DFT results

Within r2SCAN+rVV10, HfCl4 adsorbed on a full inhibitor layer of bis(dimethylamino)dimethylsilane (bound by SiMe2(NMe2)2 + H* → SiC4H12N* + C2H7N; 2.0 per nm²), less one molecule per cell, on amorphous TiO₂ surface with an OH density of 4.1 nm⁻² (A = 1.46 nm² per cell) (remark: not checked against measurements; includes a rearrangement of the surface; one patch of a glass that a learned potential made) is found to have a molecular adsorption energy (negative if bound) of -1.71 eV.
Within HSE06 + Boltzmann transport with a constant mean free path, cubic Laves phase YIr₂ (geometry optimized at the r²SCAN level) (remark: the same calculation in r2SCAN missed its lab check; the mean Hall coefficient's sign depends on the scattering that is assumed) is found to have a low-field ordinary Hall constant at 295 K (positive if hole-like) of 6.29 ×10⁻¹⁰ m³/C.
A Zn atom (bonded to 4 O; to 5 O without the defect; 2.53 Å from the defect) at an O vacancy (charge +2; the missing O was bonded to 1 In, 1 Ga and 2 Zn; nearest metals Zn at 1.8 Å, In at 2.3 Å, Zn at 2.5 Å, Zn at 3.0 Å and Ga at 3.1 Å) in amorphous In-Ga-Zn oxide (In:Ga:Zn = 1:1:2) was studied in r²SCAN (remark: such values missed their lab check; a learned potential made the glass; includes a lasting rearrangement of the glass), where its ⁶⁷Zn quadrupolar coupling constant C_Q equals 34.9 MHz and its asymmetry parameter of the nuclear quadrupole interaction equals 0.33.
Within ωB97M-V//PBE0-D3(BJ), the gas-phase reaction MnCp2 + H2O → MnCp(OH) + CpH (remark: not checked against measurements; the saddle lies below the separated products; a ground state's spin is unsure; the barrier from the reactants' complex may be much higher) is found to have a single-step enthalpy barrier at 298 K from separated reactants of 35.7 kJ mol⁻¹, a one-step Gibbs free energy barrier at 298 K and 1 bar relative to the separated reactants of 83 kJ mol⁻¹, a one-step Gibbs free energy barrier at 500 K and 1 bar relative to the separated reactants of 115 kJ mol⁻¹ and a one-step Gibbs free energy barrier at 700 K and 1 bar relative to the separated reactants of 146 kJ mol⁻¹.
the polar Pca2₁ phase of Hf₀.₅Zr₀.₅O₂ with 3.12 cat.% Sc and 3.12 cat.% Ta (zero stress, single Hf₁₅Zr₁₅ScTaO₆₄ SQS cell, homogeneous polarization switching with polar and spacer layers interchanged) was studied in PBEsol (remark: not checked against measurements), where its E_reversed − E_initial (dopants fixed in place) equals -0.2 meV per formula unit and its Ps = ΔP/2 along the c axis equals 54.4 μC/cm².
An O atom (bonded to 1 In, 1 Ga and 2 Zn; 3.10 Å from the defect) at interstitial H (charge +1; as a hydroxyl; nearest metals Zn at 2.3 Å, Zn at 2.3 Å, Zn at 2.6 Å, Zn at 2.6 Å and In at 2.8 Å) in InGaZnO₄ (amorphous) was studied in HSE06 on r2SCAN geometries (remark: such values missed their lab check; a learned potential made the glass), where its electric quadrupole coupling constant C_Q of the O-17 nucleus equals 4.00 MHz.
Within rev-vdW-DF2//r2SCAN+rVV10, an inhibitor layer of 2,2,6,6-tetramethyl-3,5-heptanedione (enol) (bound by Hthd → C11H19O2* + ½ H2) on Cu(111) (clean surface) (A = 1.48 nm² per cell) (remark: r2SCAN+rVV10 missed its lab check on layers' densities and losses) is found to have a stepwise reaction energy per added molecule for a coverage increase from 0 to 0.7 molecules/nm² of -0.41 eV, a stepwise reaction energy per added molecule for a coverage increase from 0.7 to 1.3 molecules/nm² of -0.35 eV and a stepwise reaction energy per added molecule for a coverage increase from 1.3 to 2 molecules/nm² of 0.82 eV.
Within ωB97M-V//PBE0-D3(BJ), the gas-phase reaction W(OiPr)6 + H2O → W(OH)(OiPr)5 + iPrOH (remark: not checked against measurements; the barrier from the reactants' complex may be much higher) is found to have a single-step enthalpy barrier at 298 K from separated reactants of 84.5 kJ mol⁻¹, a one-step Gibbs free energy barrier at 298 K and 1 bar relative to the separated reactants of 136 kJ mol⁻¹, a one-step Gibbs free energy barrier at 500 K and 1 bar relative to the separated reactants of 169 kJ mol⁻¹ and a one-step Gibbs free energy barrier at 700 K and 1 bar relative to the separated reactants of 201 kJ mol⁻¹.